- layer of atomic O on stepped Rh(211), 9.9 × 10¹⁴ O atoms/cm²: BEEF-vdW on rescaled rev-vdW-DF2 geometries (remark: the same calculation in rev-vdW-DF2 missed its lab check on pure metals) E_ads per O atom vs. gas-phase H2O − H2, negative when exothermic 0.78 eV